DFT results

GaAs (F-43m), recoiling As atom, struck atom bonded to 4 Ga, 144 atoms per cell, 0 K, momentum transfer along [1 0.08 0.09], 55° off the direction to a bonded atom, Ga lying 4.5 Å downrange at a lateral offset of 1.5 Å by r²SCAN molecular dynamics (remark: not checked against measurements) → energy stored in the relaxed damage (after a recoil of 14.3 eV) 7.17 eV
a-InGaZnO (In:Ga:Zn = 3:1:1), O atom (neighbours Ga at 1.95 Å (which has 5 O), Zn at 2.00 Å (4 O), In at 2.10 Å (5 O), In at 2.35 Å (6 O)), non-defective cell, melt-quench realization 2 by LAK ΔSCF on r²SCAN geometries (remark: not checked against measurements; a learned potential made the glass) → core-level O 1s binding-energy shift (relative to its element's mean in the defect-free film) 0.40 eV
gas-phase reaction Hf(CH3)2Cp2 + cyclo[NHSiH2NHSiH2] → Hf(NHSiH2NHSiH2(cyclo[CHCHCHCHCH]))(CH3)2Cp, second reactant: a molecular model of a silazane ring of two Si; surface modeled: silicon nitride by transition-state theory with Eckart tunneling on ωB97M-V//ωB97X-D3(BJ) (remark: not checked against measurements; another of the model's groups binds in the highest saddle, which may lie too low; a structure keeps a stray imaginary mode; part of the path wasn't followed, so the barrier may be higher) → log10 of the reaction probability per collision (100 °C, high-pressure limit) -19.8, log10 of the reaction probability per collision (200 °C, high-pressure limit) -17.0, log10 of the reaction probability per collision (300 °C, high-pressure limit) -15.3, log10 of the reaction probability per collision (400 °C, high-pressure limit) -14.0
a free-standing (001) film of 6 cation layers cut from polar orthorhombic (Pca21) HfO2, polar axis c, 1×2 cell, with 2 × (OH⁻ added on the positive face and H⁺ added on the negative face), doped with 2 Al for Hf and 1 O vacancy per 52 Å² cell, dopants in the outermost cation layer at the polarization's positive face by r²SCAN on r²SCAN+rVV10 geometries (remark: the same calculation in r2SCAN+rVV10 missed its lab check; includes a lasting rearrangement of the host; the doped film is only metastable with the dopants in the middle) → segregation energy from the film's middle (negative if favorable) -0.709 eV per Al
perovskite modification of SrHfO3, (001) epitaxial film at a biaxial misfit strain of -2%, P21/m phase by HSE06 on r²SCAN+rVV10 geometries (remark: not checked against measurements) → calculated band gap 5.89 eV
gaseous GeF2I2, name: difluorodiiodogermane by r²SCAN-D4//ωB97X-D3(BJ) (remark: this method's mean absolute error is over its lab check's limit) → vertical ionization energy 9.83 eV
gas-phase reaction BCl2Br → BCl2 + Br by ωB97M-V//PBE0-D3(BJ) (remark: not checked against measurements) → bond dissociation enthalpy at 298 K 415.1 kJ/mol, Gibbs energy of reaction at 298 K and 1 bar 375 kJ/mol, Gibbs energy of reaction at 500 K and 1 bar 348 kJ/mol, Gibbs energy of reaction at 700 K and 1 bar 321 kJ/mol
short-circuited SrMoO3/PbTiO3/SrMoO3 (001) capacitor with a tetragonal P4mm film and SrO-terminated electrodes, 17 cation planes thick, ending in TiO2, cubic perovskite SrMoO3 strained to fit the film, abrupt single-domain model, planes counted from the interface that the polarization points away from by r²SCAN+rVV10 (remark: not checked against measurements) → out-of-plane polar cation-anion offset in cation plane 7 0.25 Å, out-of-plane polar cation-anion offset in cation plane 8 0.31 Å, out-of-plane polar cation-anion offset in cation plane 9 0.25 Å, out-of-plane polar cation-anion offset in cation plane 10 0.31 Å, out-of-plane polar cation-anion offset in cation plane 11 0.24 Å, out-of-plane polar cation-anion offset in cation plane 12 0.30 Å
Cl adatom overlayer on Pt(111), in-plane cell area 1.29 nm² by rev-vdW-DF2 → work function (10.1 per nm²) 6.40 eV, mean Bader charge per adsorbate (10.1 per nm²) -0.24 e, work function (10.9 per nm²) 6.11 eV, mean Bader charge per adsorbate (10.9 per nm²) -0.21 e, work function (14.8 per nm²) 5.45 eV, mean Bader charge per adsorbate (14.8 per nm²) -0.14 e
pristine (-111) facet of m-ZrO2, F atom (in F5W; bonded to W, and to Zr of the surface; F-W 2.06 Å, F-surface Zr 2.19 Å) of reacted WF6 (split into F5W (on O and Zr) and F (on Zr)), areal coverage of 0.75 per square nanometer by HSE06 ΔSCF on r²SCAN+rVV10 geometries (remark: not checked against measurements; other products may be lower) → core-level F 1s binding-energy shift (relative to F bonded to W in gaseous WF6) -3.15 eV
second transition state (TS2) for breaking the Si-N bond of the Si3N4 model cluster Si(NH2)F2-NHSiH3 with OH⁻(aq), 3 further explicit waters, etchant at 1 mol/L, associative path; at this point: H transfer by B3LYP-D4/C-PCM → Si-N distance (bond to the leaving group) 1.909 Å, magnitude of the imaginary frequency 939 cm-1
Ni adatom on CsCl-structured NiAl(100) with Al termination, non-reconstructed surface, lowest-γ termination by GGA-PBEsol (remark: not checked against measurements; this ideal face wouldn't be stable in equilibrium) → effective formation energy (against the bulk, stoichiometric crystal at 300 °C) 0.36 eV
decomposition of adsorbed Mo(NH)F5 to adsorbed MoF5 and NH over the Mo/N-terminated (001) surface of β-Mo2N by optB88-vdW//rev-vdW-DF2 (remark: this method puts whole depositions too far uphill) → reaction energy (each species adsorbed separately) -1.90 eV
gaseous MoCl4, 10 Pa partial pressure, N2 buffer gas at 100 Pa by unimolecular rate theory on ωB97M(2)//PBE0-D3(BJ) (remark: the same calculation in ωB97M-V missed its lab check on main-group rates) → log10 of an upper bound on the total one-step unimolecular decomposition rate in s⁻¹ (100 °C) -29.5, log10 of an upper bound on the total one-step unimolecular decomposition rate in s⁻¹ (200 °C) -20.0, log10 of an upper bound on the total one-step unimolecular decomposition rate in s⁻¹ (300 °C) -14.1, log10 of an upper bound on the total one-step unimolecular decomposition rate in s⁻¹ (400 °C) -10.0, temperature at which an upper bound on the total one-step unimolecular decomposition rate reaches 0.01 s⁻¹ 785 °C
a-InGaZnO (In:Ga:Zn = 1:3:2), Zn atom (neighbours O at 2.02, 2.02, 2.08, 2.13 and 2.37 Å; nearest metal Ga at 2.81 Å), non-defective cell, melt-quench realization 5 by LAK ΔSCF on r²SCAN geometries (remark: not checked against measurements; a learned potential made the glass) → core-level Zn 2p binding-energy shift (relative to its element's mean in the defect-free film) 0.36 eV
a-InGaZnO (In:Ga:Zn = 1:1:2), Zn atom (bonded to 4 O at 1.96 to 2.11 Å), non-defective cell, melt-quench realization 6 by r²SCAN with semicore states (remark: such values missed their lab check; a learned potential made the glass) → quadrupole coupling C_Q of ⁶⁷Zn 27.6 MHz
the gas-phase dissociation SnF4(AsH3)⁺ (in loosely held pieces) → SnF3(AsH3)⁺ + F by ωB97M-V//ωB97X-D3(BJ) (remark: not checked against measurements) → dissociation energy at 0 K 2.63 eV
H scission step SiH2OC(CH3)(CHC(CH3)(O))* → SiHOC(CH3)(CHC(CH3)(O))* + H* on the Co/Si termination of CoSi2(110) by optB88-vdW//rev-vdW-DF2 (remark: the same calculation in rev-vdW-DF2 missed its lab check) → activation barrier from the adsorbed reactant 0.16 eV
beta-Si3N4 (P63/m), C on N's site next to Ge on Si's site, charge 0, spin 1/2, on the N site with 3 Si at a mean 1.73 Å, about Cs symmetry, nucleus: C with 2 Si at 1.80 Å and 1 Ge at 1.86 Å, part of the defect and with the most spin by HSE → principal ¹³C hyperfine value (smallest in size) -3.16 MHz, principal ¹³C hyperfine value (middle in size) -4.01 MHz, principal ¹³C hyperfine value (largest in size) 198 MHz, core-polarization part of the isotropic ¹³C hyperfine coupling -77.3 MHz
atomic F adlayer on Al-terminated Al3Ti(110), in-plane cell area 1.4 nm² by r²SCAN+rVV10//rev-vdW-DF2 (remark: not checked against measurements; the surface itself rearranges) → mean formation energy per adsorbate (12.9 per nm², against F2(g)) -4.67 eV, mean formation energy per adsorbate (17.1 per nm², against F2(g)) -4.63 eV
a parallel bilayer of MoSe2 sliding from AbA BcB to AbA CaC stacking, at +2% biaxial strain, sites lettered from the bottom, anions in capitals by DFT-LDA (remark: not checked against measurements; the LDA lacks long-range dispersion) → interlayer binding energy 13.61 meV/Å²
the gas-phase reaction BiH2(OiPr) → BiH2(OH) + propene by r²SCAN-D4//PBE0-D3(BJ) (remark: not checked against measurements) → reaction enthalpy at 298 K 67.9 kJ/mol
clean Co(0001) surface, reaction [C6H17N2Si]* + Ru(EtCp)2 → EtCp* + [C6H17N2Si]Ru(EtCp)* (Ru(EtCp)2 = bis(ethylcyclopentadienyl)ruthenium) at a full inhibitor layer of bis(dimethylamino)dimethylsilane (bound by SiMe2(NMe2)2 → SiC6H17N2* + ½ H2; 0.7 per nm²), A = 1.47 nm² per cell by r²SCAN+rVV10 (remark: not checked against measurements) → reaction energy (from the separated reactants to the adsorbed products) 0.09 eV
N-doped amorphous In-Zn-O (one N_O, In:Zn = 5:1), at the position of a host O atom formerly bound to In (2.09 Å), In (2.10 Å) and In (2.16 Å) by r²SCAN (remark: a learned potential made the glass; not checked against measurements, and a related check on crystals missed; a single hole may be bound too weakly; one site in one model; may include the glass's own relaxation) → effective correlation energy U -0.60 eV
OH-terminated amorphous SiO2 (4.1 OH nm⁻²), Cl atom (in Cl3Hf; bonded to Hf; one of 3 alike) of the adsorbed product of the step O-H* + HfCl4 → O-HfCl3* + HCl, areal coverage of 0.69 per square nanometer by r²SCAN on r²SCAN+rVV10 geometries (remark: one small patch, and a learned potential made the glass; the surface is metastable, as it has a lower form; the product may have lower forms) → Bader charge of Cl (ground state) -0.58 e, Bader charge of Cl (with the core hole, counting its charge) 0.13 e, adsorbate's gain of Bader electrons with the core hole (which overstates the charge transfer) 0.15, range of the initial-state Cl 2p3/2 shifts over the like atoms (highest less lowest) 0.51 eV
clean Si0.25Ge0.75(001)-2×1, strained to the lattice of Si (−3.0%), reaction Si2H6(g) → Si2H5* + H* (dissociative adsorption) at the two atoms of one dimer (bare Si and bare Si), 2.36 nm² cell by transition-state theory on rev-vdW-DF2//r²SCAN+rVV10 (remark: r2SCAN+rVV10 missed its lab check on barriers; one random arrangement of the alloy) → log10 of the rate of crossing the barrier in s⁻¹ (from the gas at 1 Torr, per free site, 300 °C) 2.7, log10 of the rate of crossing the barrier in s⁻¹ (from the gas at 1 Torr, per free site, 400 °C) 2.5, log10 of the rate of crossing the barrier in s⁻¹ (from the gas at 1 Torr, per free site, 500 °C) 2.4, log10 of the rate constant of crossing the barrier in s⁻¹ (from the adsorbed state, 300 °C) 9.0, log10 of the rate constant of crossing the barrier in s⁻¹ (from the adsorbed state, 400 °C) 9.5, log10 of the rate constant of crossing the barrier in s⁻¹ (from the adsorbed state, 500 °C) 9.8
RuAl (Pm-3m), in shear on (112) along [11-1], other stresses relaxed by r²SCAN (remark: not checked against measurements; run without spin, though a magnetic state lies lower at the highest stress; approximate; only a few wavevectors were tested) → true stress at the first instability (by a soft phonon) 19.1 GPa, engineering shear strain at the first instability 19.2 %
amorphous In-Ga oxide (In:Ga = 1:1), O atom (bonded to 1 In and 2 Ga; to 2 In and 2 Ga without the defect; 2.96 Å from the defect) at an O vacancy holding one H (charge +1; as H on metal; the missing O was bonded to 1 In and 2 Ga; nearest metals Ga at 1.8 Å, Ga at 2.2 Å, In at 2.5 Å, Ga at 2.8 Å and In at 3.6 Å) by r²SCAN (remark: such values missed their lab check; a learned potential made the glass) → quadrupole coupling C_Q of ¹⁷O 5.15 MHz, field-gradient asymmetry η 0.06
Re (P63/mmc) by r²SCAN → bulk modulus 387 GPa; vs measured: Re (phase not stated): bulk modulus 372 GPa (measurement temperature between 1 and 300 K)
monoclinic (P21/c) HfO2 with Al on 6.25% of the cation sites and compensating vacancies on 1.56% of the O sites, clamped to the polar phase's (001) plane at -2% biaxial strain, in its own lowest orientation, one quasi-random Hf30Al2O63 cell by DFT-LDA (remark: not checked against measurements) → mean static permittivity (at fixed strain) 17.0, static permittivity normal to the film (at fixed strain, with its long axis along the film's normal and its twofold axis in the film's plane) 14.9, mean optical permittivity 4.92, lowest principal static permittivity (at fixed strain) 14.2, middle principal static permittivity (at fixed strain) 17.8, highest principal static permittivity (at fixed strain) 19.1
amorphous SiO_x (x = 1.75) in a supercell of composition Si40O70, reaction Si-O + NH3 → Si-NH2 + H-O of one molecule with one Si-O bond, attack on Si bonded to 3 O and 1 Si at one representative 1.63 Å bond, leaving O bonded to 2 Si, 147° bond angle at that O by r²SCAN+rVV10 (remark: barely checked against measurements; the glass is a bond-switching model; probably about 0.2 eV too low, to judge by coupled cluster on molecules; the attacked bond doesn't fully break) → transition-state energy (relative to the free gas and the empty glass) 1.90 eV
InAs (F-43m) with Ge on 1.56% of the In sites (2.8×10²⁰ cm⁻³), periodic array of neutral dopants, at the undoped r2SCAN+rVV10 lattice, no spin-orbit coupling by LAK on r²SCAN geometries (remark: the same calculation in HSE06 missed its lab check) → calculated change in the band gap on doping (between the host-like band edges) -0.092 eV